{"compound": "ZrP2O7", "space_group": "Pnnm", "method": "r2SCAN meta-GGA", "remark": "has imaginary modes; without LO-TO splitting", "highest Γ-point phonon frequency [cm^-1]": 1285}
{"compound": "Sc6Al2O", "space_group": "Fm-3m, No. 225", "method": "r2SCAN meta-GGA", "remark": "without LO-TO splitting", "highest Γ-point phonon frequency [cm^-1]": 427}
{"compound": "MgMn2SnO6", "space_group": "R3, No. 146", "method": "r²SCAN+U", "remark": "without LO-TO splitting", "highest Γ-point phonon frequency [cm^-1]": 627}
{"compound": "Mg3In2S6", "space_group": "P3m1", "method": "r²SCAN+rVV10", "remark": "has imaginary modes; without LO-TO splitting", "highest Γ-point phonon frequency [cm^-1]": 419}